Calculated properties

TlIn5S6 [P21/m, #11], Zn substitutional on Tl, 1 in 4 / r2SCAN / a-axis lattice constant 8.957 Å / cell parameter along the b axis 3.938 Å / unit-cell edge length c 17.60 Å / mean dopant–neighbour distance over the 13 closest atoms 3.702 Å / ΔV_atom/V_atom 0.369 %
MnRuCoSn [F-43m], (110) surface, 4.3 Å film / PBEsol / surface energy per unit area 1.85 J/m^2
Mn3Pd7 [C2/m, #12] / PBEsol (remark: not the ground state) / bulk modulus B 172 GPa
KLaTi2O6 [Imm2, #44], neutral antisite La on the K sublattice, 40-atom cell / r2SCAN / mean radial shift ⟨Δr⟩ of the defect's first neighbours (negative if inward) -0.080 Å / maximum host-atom displacement 0.118 Å
BaNi3 [P63/mmc, #194], Sr substitutional on Ba, 1 in 8 / HSE06 / density of states within about 0.4 eV of the Fermi energy 0.522 states/eV per atom
Al5NP3As [Imm2], (010) surface, 7.5 Å film / TASK / EA 3.57 eV
CsRbO2Cl [Cm, #8] / HSE06 / calculated energy gap 0.00 eV
GaAlP2 [Cm, #8] / PBEsol / a-axis lattice constant 6.677 Å / cell parameter along the b axis 3.859 Å / unit-cell edge length c 12.79 Å / crystal density 3.248 g cm⁻³ / mean distance to the closest neighbouring atom 2.359 Å / avg. distance from P to its 4 NNs 2.362 Å
LiCaGaF6 [P312, #149], (11-20) surface plane, 10.2 Å film / r2SCAN-L / E_vac − E_VBM 8.44 eV
CdZn3S3Se [Amm2, #38] / HSE06 / calculated maximum bandgap in the neighbourhood of the Fermi energy 2.169 eV / calculated gap between the highest occupied and lowest unoccupied levels 2.169 eV
Mg6CdZnO8 [C2/m], neutral O vacancy (site 2 of 4), 32-atom cell, from the pure elements / r2SCAN / energy of formation 4.96 eV
WRh3 [P63/mmc], Y substituting for Rh, 1 in 18 / HSE06 / density of states within about 0.4 eV of the Fermi energy 0.502 states/eV per atom
MoCoP [Pnma, #62] / r2SCAN / a-axis lattice constant 5.775 Å / cell parameter along the b axis 3.716 Å / unit-cell edge length c 6.671 Å / crystal density 8.624 g cm⁻³ / mean distance to the closest neighbouring atom 2.238 Å / shortest nearest-neighbor distance 2.181 Å
Fe4Ge, film, in (110) orientation,, about 9 Å thick, with Co for the outermost Fe / HSE06 / calculated energy gap 0.00 eV
Hf2Zr16Zn3N3 [P1], close pair / HSEsol / density of states within about 0.4 eV of the Fermi energy 0.599 states/eV per atom
Cu3AsSe4 [I-42m], Bi substituting for Se, 1 in 16 / HSE06 / density of states within about 0.4 eV of the Fermi energy 0.199 states/eV per atom